Within HSE06 with spin-orbit coupling, TlGeI2Cl [Cm] is found to have a Rashba coefficient of the valence edge in HSE06 of 0.22 eV Å, an overall share of the conduction edge's spins on one axis in HSE06 of 95 %, an excess of the least direct gap over the band gap with spin-orbit coupling in HSE06 of 0.01 eV, an overall share of the valence edge's spins on one axis in HSE06 of 53 % and a valley splitting of the valence edge in HSE06 of 0.000 meV.

Within hybrid DFT (HSE06), SnY$_2$Cl$_2$ [R$\bar{3}$m] is found to have a calculated band gap of 0.00 eV.

Within r2SCAN+U, Mn$_2$MgF$_6$ [R$\bar{3}$] (remark: the magnetic order is undecided) is found to have a net moment of 1.11 μB per atom.

Within rev-vdW-DF2, MgIBr [R3m] is found to have a density of 4.18 g/cm³ and an energy above competing phases of 22 meV/atom.

Within at 0 K, r2SCAN, W$_2$RbCsO$_6$F$_2$ [P1] is found to have a largest clamped Pockels coefficient r of 71.91 pm/V, a clamped n³r in the best direction of 576.0 pm/V and a largest clamped n³r over the permittivity along the field of 18.97 pm/V.

SrRh2Bi2 [I4/mmm] was studied in DFT (r2SCAN), where its calculated band gap equals 0.00 eV.

CuLiF$_4$ [Cmmm] was studied in DFT (r2SCAN), where its density equals 3.92 g/cm³, its energy above competing phases equals 9 meV/atom and its cohesive energy equals 3.68 eV/atom.

Within r2SCAN+rVV10, averaged at 300 K, orthorhombic Cu$_2$BaSe$_2$ is found to have a mean hole mass of 0.59 mₑ.

OsSb$_2$ [Pnnm] (temperature: 300) was studied in DFT (PBEsol), where its lattice thermal conductivity in its best direction at 300 K by the Boltzmann equation in PBEsol equals 26.78 W/(m K), its lattice thermal conductivity in PBEsol at 300 K in the worst direction equals 23.24 W/(m K), its ratio of the lattice thermal conductivity in PBEsol at 300 K in the best direction to that in the worst equals 1.2, its mean lattice thermal conductivity with one isotope of each element at 300 K by the Boltzmann equation in PBEsol equals 25.34 W/(m K), its mean width of the phonons, as a share of their frequency, at 300 K by the Boltzmann equation in PBEsol equals 0.3 % and its free path beyond which half of the heat is carried at 300 K by the Boltzmann equation in PBEsol equals 72.5 nm.

Within DFT (PBEsol), Ti2TcIr [Fm-3m] is found to have a net moment of 0.00 μB per atom.

Y2Al2I [P63/mmc] was studied in r2SCAN+rVV10, where its net moment equals 0.00 μB per atom.

Within DFT (r2SCAN), Nd2PbC [P63/mmc] is found to have a volume of 25.9 Å³ per atom.